RbMnVBr$_6$(11$\bar{2}$0) surface [P312], 6.7 Å thick film / r2SCAN (remark: doubtful: the reference from which the result counts may be unsound) / surface energy per unit area: 0.09 J m⁻²
ZrAl$_2$Si(100) surface [I4/mmm], 3.8 Å thick film / HSE06 (remark: doubtful: it includes the strain energy of another functional's geometry) / surface energy per unit area: 1.79 J m⁻²
LiYF$_4$(001) surface [I4$_1$/a], 5.3 Å thick film / r2SCAN+SOC / surface energy per unit area: 0.81 J m⁻²
Ga2SiS [I-42d], (110) surface, 11.7 Å film / r2SCAN / surface energy per unit area: 0.76 J m⁻²
Cs2KI3 [P-3m1], (11-20) surface, 10.5 Å film / PBEsol / surface energy per unit area: 0.15 J m⁻²
Ti$_3$Mo$_5$(010) surface [C2/m], 6.7 Å thick film / r2SCAN+D3(BJ)-ATM / surface energy per unit area: 2.84 J m⁻²
Cd$_4$HgS$_4$Te(010) surface [Cm], 8.4 Å thick film / PBEsol / surface energy per unit area: 0.33 J m⁻²
CsBr$_2$(110) surface [I4/mmm], 6.9 Å thick film / PBEsol / surface energy per unit area: 0.07 J m⁻²
Al$_2$C(11$\bar{2}$0) surface [P$\bar{3}$m1], 6.2 Å thick film / r2SCAN / surface energy per unit area: 1.96 J m⁻²
Pd$_6$Ge$_2$Sb(10$\bar{1}$0) surface [P$\bar{6}$2m], 12.3 Å thick film / r2SCAN / surface energy per unit area: 1.33 J m⁻²
Mg$_3$La$_2$Co$_2$(100) surface [C2/m], 14.9 Å thick film / r2SCAN / surface energy per unit area: 0.72 J m⁻²
La$_2$Pd$_2$Sn(100) surface [P4/mbm], 15.6 Å thick film / HSE06 (remark: doubtful: it includes the strain energy of another functional's geometry) / surface energy per unit area: 1.14 J m⁻²
EuCrO4 [I41/amd], (100) surface, 3.6 Å film / SOGGA (remark: doubtful: it includes the strain energy of another functional's geometry) / surface energy per unit area: 0.46 J m⁻²
Au$_3$Cu$_2$(110) surface [I4/mmm], 4.0 Å thick film / EAM (force field) / surface energy per unit area: 1.49 J m⁻² [observed: Cu0.4Au0.6 (alloy): mean surface energy = 0.91 J/m² (1123 K)]
YNi$_4$ZnSn$_2$(11$\bar{2}$0) surface [R$\bar{3}$m], 4.2 Å thick film / SevenNet-0 (machine-learned potential) / surface energy per unit area: 1.03 J m⁻²
Pb$_3$SeTe$_2$(001) surface [P4/nmm], 18.8 Å thick film / PET-OMAD-S (machine-learned potential) / surface energy per unit area: 0.21 J m⁻²